DFT results

According to scalar-relativistic r²SCAN, an isolated neutral Sc–Y atom pair (unrestricted formalism, lowest electronic state obtained) has a ⟨S²⟩(R = 0.6 Å) of 2.01, a ⟨S²⟩(R = 0.7 Å) of 0.00, a ⟨S²⟩(R = 0.8 Å) of 2.01, a ⟨S²⟩(R = 0.9 Å) of 2.01, a ⟨S²⟩(R = 1 Å) of 6.01 and a ⟨S²⟩(R = 1.1 Å) of 6.01. According to RPBE//r²SCAN+rVV10, the reaction O-Hf(NEtMe)3* + H2Se → O-Hf(NEtMe)2(SeH)* + HNEtMe (co-reactant's ligand exchange; following O-H* + Hf(NEtMe)4 → O-Hf(NEtMe)3* + HNEtMe; the grafted Hf is bonded to one O and one OH of the surface) on OH-terminated α-cristobalite SiO2(101), 4.9 single SiOH/nm² (slab model with a 1.63 nm² lateral cell) (remark: r2SCAN+rVV10 missed its lab check on barriers; a lower path may exist; other bonds change too) has a reverse activation energy from the adsorbed products of 0.27 eV. At the B3LYP-D4/C-PCM level, the splitting of the Si–O linkage of Si(NHSiH3)2(OH)-OSiH3 (a molecular model of silicon oxynitride) by the F⁻ anion in aqueous media (plus 3 explicit H2O, etchant conc. 1 M, proceeding associatively) (remark: this method missed its lab check) shows a Gibbs free energy rise ΔG (25 °C, between the two barrier-defining points of ωB97M-V) of 80.1 kJ/mol. At the DD-PBE0 on HSE06 geometries level, a N-site vacancy in N2 O1 Si2 (space group #36) (charge -2, spin 1/2, about C1 symmetry, nucleus: Si with 1 O at 1.63 Å and 3 N at 1.72 to 1.74 Å, 5.13 Å from the atom with the most spin) shows a spin density integrated over the atom's Voronoi cell of 0.010 electrons. According to rev-vdW-DF2, atomic nitrogen adsorbed on Al-terminated Al3Ta(110) has a net Bader charge of the adsorbate of -2.00 e, a work function change upon adsorption at one adsorbate per 1.4 nm² of 0.11 eV and a wavenumber of the stiffest harmonic adsorbate mode of 661 cm-1. According to HSE06, V_O defect in amorphous In-Ga-Zn oxide, In/Ga/Zn = 3/2/1 (O site surrounded by 2 × In, 1 × Ga and 1 × Zn, average of 4 such sites) (remark: a learned potential made the glass; probably too shallow; leaves out levels buried in the valence band; some of its traps are shallow in r2SCAN, and may ionise in a larger cell) has an occupied defect Kohn–Sham eigenvalue relative to the CBM, charge 0 of -1.15 eV. At the RPBE//r²SCAN+rVV10 level, the reaction Al(CH3)2* + F* + CH4(g) → Al(CH3)3* + HF(g) at a top Al atom (originally bonded to 3 O and 3 F) on surface-fluorinated α-Al2O3(0001), 15.3 F nm⁻² (periodic surface cell, 1.37 nm² in area) (remark: not checked against measurements) shows a ΔE_uptake of the ligand of 2.21 eV. At the rev-vdW-DF2 level, the elementary step SiH3Cl* → SiH2Cl* + H* on the Si termination of tetragonal MoSi2(112) at 12.1 nm⁻² O precoverage (slab area 1.24 × 10⁻¹⁴ cm² per cell) (remark: the layer has a lower arrangement that the search missed; the surface itself rearranges; may include a further rebuilding of the surface) shows a dTS(Si-H), breaking bond of 1.79 angstrom, an absolute value of the transition-state imaginary frequency, frozen slab of 487 cm-1, a q_ads(TS), net Bader charge of -0.28 e and a zero-point energy contribution to the forward activation barrier of -0.09 eV. According to HSE06, nitrogen incorporated in place of oxygen in an amorphous Ga-Zn-O network (Ga-to-Zn ratio of 1 to 2) (at the oxygen site with four zinc nearest neighbours at 1.96, 1.97, 1.99 and 2.00 Å prior to defect formation) (remark: a learned potential made the glass; not checked against measurements, and a related check on crystals missed; a single hole may be bound too weakly; one site in one model) has a charge-state transition level (0/+1) under the CBM of 2.00 eV, a charge-state transition level (-1/0) under the CBM of 1.01 eV, a charge-state transition level (0/+1) referenced to the VBM of 0.92 eV and a charge-state transition level (-1/0) referenced to the VBM of 1.91 eV. At the transition-state theory on rev-vdW-DF2//r²SCAN+rVV10 level, the reaction SiH3* → SiH2* + H* (decomposition of an adsorbed fragment; the group's H moves to a surface Si atom that is two bonds from its site) at two neighbouring atoms of a step's edge (Si-SiH3 and bare Si) on otherwise hydrogen-terminated 4H-SiC(000-1) surface with steps one bilayer high (slab model with a 2.62 nm² lateral cell) (remark: r2SCAN+rVV10 missed its lab check on barriers) shows a log10[k(1100 °C)/s⁻¹] of 11.4, a log10[k(1350 °C)/s⁻¹] of 11.6 and a log10[k(1600 °C)/s⁻¹] of 11.8. At the r²SCAN+rVV10 level, a free-standing (001) film of 6 cation layers cut from tetragonal (P42/nmc) HfO2 (indexed on a 3.6 × 3.6 × 5.2 Å cell, with 1 NH3 taken up on each face per 25 Å² cell) (remark: not checked against measurements; the film left that phase as it relaxed, and what it became depends on the search) shows a surface excess energy per unit area relative to the parent crystal and gaseous NH3 at 0 K, averaged over both sides of 0.687 J/m², an E_form from bulk monoclinic P21/c and free molecular NH3 at 0 K of 309.4 meV per cation and a ΔE per adsorbed NH3 with respect to the clean film (negative when adsorption is favored) of -1.726 eV. According to PBEsol ΔSCF on r²SCAN+rVV10 geometries, a C atom (in C3H9OSi; bonded to 3 H and Si; one of 3 alike) of reacted SiMe3(OMe) (split into C3H9OSi (on Si) and CH3 (on Si)) on clean Si(100)-p(2×2) surface with asymmetric dimers (adsorbate coverage of 0.85 per nm²) (remark: not checked against measurements; other products may be lower) has a core-level C 1s binding-energy shift (relative to C bonded to 3 H and Si in gaseous SiMe3(OMe)) of -0.77 eV. At the r²SCAN level, an O atom (bonded to 1 Ga and 3 Zn; 2.89 Å from the defect) at an O vacancy holding two H (charge +2; as one H on metal and a hydroxyl; the missing O was bonded to 3 In and 1 Ga; nearest metals In at 2.1 Å, In at 2.2 Å, Ga at 2.3 Å, In at 2.4 Å and Ga at 3.4 Å) in amorphous-phase InGaZnO4 (remark: not checked against measurements; a learned potential made the glass; without the cell's charged background, about 0.2 eV higher per unit of positive charge; with the core hole its sign may differ) shows an initial-state O 1s core-level shift (CLS) from the mean O binding energy in the defect-free film of 0.27 eV and an initial-state O 1s core-level binding energy shift relative to the same atom in the defect-free structure of -0.19 eV. According to rev-vdW-DF2//r²SCAN+rVV10, the reaction [C5H4N]* + Ru(tmm)(CO)3 → [C5H4N]Ru(tmm)(CO)2* + CO (Ru(tmm)(CO)3 = tricarbonyl(trimethylenemethane)ruthenium) at a full inhibitor layer of pyridine (bound by pyridine → C5H4N* + ½ H2; 4.6 per nm²) on bare (110) face of molybdenum (1.54 nm² of surface per supercell) (remark: not checked against measurements; from a constrained structure, not a true saddle) has a transition-state energy relative to the separated reactants of 4.29 eV and an energy barrier with respect to the adsorbed state of 4.71 eV. At the rev-vdW-DF2 level, an ordered monolayer of the alcohol C18H38O (R-OH → RO* + ½ H2, R = octadecyl) on Ru(0001) (clean surface) (3.97 × 10¹⁴ molecules/cm², 1 per cell) (remark: not checked against measurements) shows a reaction energy per molecule relative to the uncoated surface and gas-phase molecules (negative = favorable) of -2.28 eV, an energy change per unit area on reaction of the gas with the uncoated surface (negative if energy is released) of -9.1 eV/nm² and a work function of the bare surface of 5.39 eV. At the r²SCAN+rVV10 level, a slab model of the orthorhombic Pca21 ZrO2 (111) surface (free-standing, 5 cation layers) (1 by 2 cell, polar axis c, positive face takes up 3 OH⁻ and negative face an equal number of H⁺ per 92 Å² cell) (remark: not checked against measurements; sensitive to the arrangement of H; the k-mesh can miss a band edge) shows an E_vac − E_CBM(bulk) at the positive polar face of 2.17 eV and an EA (bulk band edge, negative polar face) of 1.51 eV. According to r²SCAN, a Ge-on-Ga substitution neighboring a H interstitial defect in Ga1 N1 (total spin moment of 1 μB in the +1 charge state and 0 μB in the 0 charge state, with a metastable structure in the 0 charge state) (remark: one charge is never the lowest (negative U); the pair isn't bound at some charges) has a generalised configuration coordinate offset ΔQ between the +1 and 0 charge states of 2.19 amu^½ Å and a maximum atomic displacement between charge states +1 and 0 of 0.21 angstrom. According to PBEsol (partly with r²SCAN force constants) + T-matrix and Boltzmann transport, a Sn-on-Ga substitution in corundum-type Ga2O3 (direction-averaged, q = +1, n_def = 1e20 cm⁻³, carrier-phonon scattering not included) (remark: the same calculation in r2SCAN missed its lab check on dopants that give free carriers; the defect's scattering is probably a little low) has a kL (T = 200 K) of 24.6 W/mK, a kL (T = 400 K) of 10.6 W/mK and a kL (T = 600 K) of 6.94 W/mK. According to B2GP-PLYP-D3(BJ)//ωB97X-D3(BJ), the gas-phase dissociation AlMe(NHtBu) → Al(NHtBu) + CH3 (remark: not checked against measurements) has a BDE(0 K) of 1.65 eV. According to optB88-vdW//rev-vdW-DF2, the CHNC/Rh(111) adsorption system (remark: the same calculation in rev-vdW-DF2 missed its lab check) has a ΔEf (vs. CH4(g), NH3(g), H2(g)) of 3.56 eV. According to r²SCAN+rVV10, substitutional As on the S site in freestanding GaS monolayer (remark: a lower bound, as the guest's own compounds aren't counted; not checked against measurements) has a neutral-state formation energy at Ga-rich chemical potentials, with solid arsenic as the As source of 0.72 eV and a neutral-state formation energy at S-rich chemical potentials, with solid arsenic as the As source of 2.19 eV. According to r²SCAN+rVV10, a 2-atom rhodium cluster adsorbed on the hydrogen-passivated Si0.5Ge0.5(100)-(2×1) surface (one H on every dimer atom) (energetically lowest form found, including reactive binding to the surface) (remark: an atom lies within the surface; it reacts with the surface, and a lower structure may well be missing) has a r_min(Rh-Rh) within the cluster of 2.86 angstrom, a shortest bond length to surface Si of 2.25 angstrom, a sum of the Bader charges of the cluster atoms of -1.62 e, a net spin magnetization of the cluster by Hirshfeld partitioning of 0.0 Bohr magnetons and an adhesion energy of the cluster to the support, without cluster relaxation energy (positive = attractive) of 7.90 eV. According to optB88-vdW//rev-vdW-DF2, the reaction Al(CH3CH(CH2)CH3)3(g) + RuO4(g) → RuAl(s) + 3/2 CH3CH(CH3)CH3(g) + 3/2 CH3C(CH2)CH3(g) + 2 O2(g) (remark: this method missed its lab check, putting depositions too far uphill) has a reaction energy (electronic) of 2.33 eV, a Gibbs free energy of reaction at 200 °C and 1 bar partial pressure of each gas of 0.06 eV, a Gibbs free energy of reaction at 300 °C and 1 bar partial pressure of each gas of -0.39 eV and a Gibbs free energy of reaction at 400 °C and 1 bar partial pressure of each gas of -0.84 eV. According to r²SCAN with semicore states, a Ga atom (bonded to 4 O at 1.81 to 1.91 Å) in amorphous In-Ga-Zn oxide (In:Ga:Zn = 2:1:1) (defect-free, quenched sample 2) (remark: such values missed their lab check; a learned potential made the glass) has a ⁷¹Ga quadrupole coupling C_Q (eQV_zz/h) of -25.0 MHz. At the collision-limit rate theory on ωB97M-V//ωB97X-D3(BJ) level, ZrF4 + AlH3 → ZrHF3 + AlH2F (gas-phase ligand exchange) (remark: not checked against measurements; no saddle was found, and the real rate may be far lower; the pair may be trapped as a complex) shows a log₁₀ of an upper limit to the reaction efficiency per collision at 100 °C in the high-pressure limit of -3.0, a log₁₀ of an upper limit to the reaction efficiency per collision at 200 °C in the high-pressure limit of -2.1, a log₁₀ of an upper limit to the reaction efficiency per collision at 300 °C in the high-pressure limit of -1.6 and a log₁₀ of an upper limit to the reaction efficiency per collision at 400 °C in the high-pressure limit of -1.2. At the LAK ΔSCF on r²SCAN geometries level, an O atom (neighbours Ga at 1.84 Å (which has 4 O), Zn at 1.94 Å (4 O), Ga at 1.97 Å (5 O)) in amorphous In-Ga-Zn oxide (In:Ga:Zn = 2:2:1) (defect-free, quenched sample 2) (remark: not checked against measurements; a learned potential made the glass) shows an O 1s XPS binding energy shift vs. the mean over O atoms in the defect-free film of -0.15 eV. At the LDA on r²SCAN+rVV10 geometries level, a short-circuited Ru(0001)/Hf0.5Zr0.5O2(111)/Ru(0001) capacitor with a polar Pca2_1 film (6 cation planes thick, ordered alloy, hcp Ru strained to fit the film, abrupt single-domain model, polarization counted from cubic fluorite, with Y in place of all the outermost cations and 1/2 O removed for each outermost cation at its top interface, polarized away from the top interface) (remark: the same calculation in HSE06 missed its lab check) shows an electron Schottky barrier height with polarization pointing away from the interface of 2.16 eV, an electron barrier height for polarization directed toward the interface of 1.65 eV, an EF − EV at the interface that the polarisation points away from of 1.80 eV and a Schottky barrier for holes ΦBp (P toward the contact) of 2.30 eV. At the r²SCAN with spin–orbit coupling + Boltzmann transport with a constant mean free path level, Ba1 Ge3 Mg4 (space group #123) (r2SCAN-optimized geometry) (remark: not checked against measurements; its Fermi surface is small, so slight doping could change this greatly) shows a Δρ⊥/ρ0 (orbital, averaged over three axes, Bλ = 100 T·nm) of 3.9 %, a Δρ⊥/ρ0 (orbital, averaged over three axes, Bλ = 1000 T·nm) of 150 %, an orbital Δρ∥/ρ0 averaged over three axes at Bℓ = 100 T·nm of 0.12 % and an orbital Δρ∥/ρ0 averaged over three axes at Bℓ = 1000 T·nm of 0.93 %. According to r²SCAN, an O atom (bonded to 3 In and 1 Zn; 2.85 Å from the defect) at an O vacancy (charge 0; the missing O was bonded to 1 In and 3 Zn; nearest metals In at 1.5 Å, Zn at 1.7 Å, Zn at 2.4 Å, Zn at 2.4 Å and In at 3.4 Å) in amorphous oxide of In and Zn in the atomic ratio 1:1 (remark: not checked against measurements; a learned potential made the glass; with the core hole its sign may differ) has an initial-state O 1s core-level shift (CLS) from the mean O binding energy in the defect-free film of 0.16 eV and an initial-state O 1s core-level binding energy shift relative to the same atom in the defect-free structure of -0.14 eV. At the transition-state theory on optB88-vdW//r²SCAN+rVV10 level, the reaction [C2H6N]* + Ru(EtCp)(dmpd) → dmpd* + [C2H6N]Ru(EtCp)* (Ru(EtCp)(dmpd) = (2,4-dimethylpentadienyl)(ethylcyclopentadienyl)ruthenium) at a full inhibitor layer of bis(dimethylamino)dimethylsilane (bound by SiMe2(NMe2)2 → SiC4H12N* + C2H6N*; 1.1 per nm²), less one molecule per cell, on clean (100)-oriented TiN surface (A = 1.78 nm², P = 10 Pa) (remark: not checked against measurements; a structure isn't fully relaxed; from a constrained structure, not a true saddle; its electronic state is in doubt; other bonds change too; with estimated vibrations) shows a base-10 logarithm of the per-site net rate in s⁻¹ at 150 °C, assuming no competing reactions of -34.4, a base-10 logarithm of the per-site net rate in s⁻¹ at 250 °C, assuming no competing reactions of -28.0 and a base-10 logarithm of the per-site net rate in s⁻¹ at 350 °C, assuming no competing reactions of -23.7. At the r²SCAN-D4/SMD//B3LYP-D4 with no outer waters level, the aqueous conversion of [Ni(SO4)(OH)(H2O)4]⁻ (octahedral, triplet, ligand bound by 1 sulfuryl O) to [Ni(SO4)(OH)(H2O)3]⁻ (square pyramidal, triplet, ligand bound by 1 sulfuryl O) (balanced by liquid water; ligand, in any protonation state: sulfate) (remark: not checked against measurements) shows a ΔG°(25 °C) of 11.3 kJ/mol. According to r²SCAN+rVV10, a Ge dangling bond (backed by two Si and one Ge) near the interface of SiO2 on relaxed Si0.25Ge0.75(001) (1.4 Å into the Si0.25Ge0.75 from interface 1, total charge 0, reaction: Ge• + H2 → Ge-H + H) (remark: one path at one site in one model; the released atom ends up bonded, not free; the same calculation in HSE06 missed its lab check) has a ΔE‡ (forward) of 1.34 eV, an ETS − EFS of 1.11 eV and an energy of the final state relative to the initial state of 0.23 eV.